compound  space group  system  theory  share of antisites at 1000 K by a learned potential's cluster expansion [%]  ordering energy by a learned potential's cluster expansion [meV per atom]
V3Na8KO3S9  P21  pair: K Na  PET-OMATPES, in a cluster expansion on structures that the potential relaxed and DFT didn't  88.9  -1